First-principles data

crystal	symmetry	system	method	displacement of Ga from the lattice site in charge state +4 [Å]	displacement of Ga from the lattice site in charge state +3 [Å]	distance between Ga and its nearest neighbor O in the +2 charge state [Å]	displacement of Ga from the lattice site in charge state +2 [Å]
ferroelectric LiTaO3	#161	Ga incorporated on the Ta sublattice	DFT (r2SCAN)	0.89	0.91	1.80	0.65